crystal	space group	method	remark	ω_max(Γ) [cm-1]
TiNiCu2	P4/nmm	EAM (force field)	doubtful: it relaxed to a cell whose proportions differ from the given one's by over 8%; without LO-TO splitting	262
Ta3V2C5	I4/mmm	PET-OMAD-S (machine-learned potential)	without LO-TO splitting	780
Sc2MnRh3	P-3m1	r²SCAN	without LO-TO splitting	259
Nb2V2CN3	P3m1	SevenNet-l3i5 (machine-learned potential)	without LO-TO splitting	853
PdCrO4	I4_1md	GGA-PBEsol	without LO-TO splitting	700
In3GaSe3S	Pmc2_1	PET-OMat-S+D3(BJ) (machine-learned potential)	without LO-TO splitting	284
Rh3CoGa4	P4/mmm	GGA-PBEsol	without LO-TO splitting	251
LaSnSbO6	P312	MACE-MPA-0 (machine-learned potential)	without LO-TO splitting	637
Nb3W2Mo3	P-1	PET-OMAD-S (machine-learned potential)	without LO-TO splitting	258
MgSn7O8	Amm2	SevenNet-0+D3(BJ) (machine-learned potential)	without LO-TO splitting	504
Sc2RhGa3	P63/mmc	GGA-PBEsol	without LO-TO splitting	305
In4GaP4As	I-4m2	PET-MAD-S 1.6 (machine-learned potential)	without LO-TO splitting	345
Sr2ZnPBi	P2_1/m	SevenNet-0+D3(BJ) (machine-learned potential)	without LO-TO splitting	360
Ni5Ge	Cmme	GGA-PBEsol	without LO-TO splitting	309
ordered Sc0.2In0.8N	I4/m	MACE-MPA-0 (machine-learned potential)	without LO-TO splitting	462
HfZrCN	I-4m2	GGA-PBEsol	without LO-TO splitting	601
VTeI	P21/m	PET-OMat-S+D3(BJ) (machine-learned potential)	without LO-TO splitting	279
In6AsSb5	Amm2	GGA-PBEsol	without LO-TO splitting	157
V2HfMoO8	Cmm2	PET-OMat-S (machine-learned potential)	doubtful: it relaxed to a cell whose proportions differ from the given one's by over 8%; without LO-TO splitting	752
Pt3Pd2Zn4	P-3m1	PET-MAD-S 1.6 (machine-learned potential)	without LO-TO splitting	218
Sc6RuCo	I4/mmm	GGA-PBEsol	without LO-TO splitting	261
Mo6Ag	Fmmm	EAM (force field)	without LO-TO splitting	282
Pt5Pd3	P4/mmm	GGA-PBEsol	without LO-TO splitting	212
ScAuZnIn	F-43m	PET-OMat-S (machine-learned potential)	without LO-TO splitting	178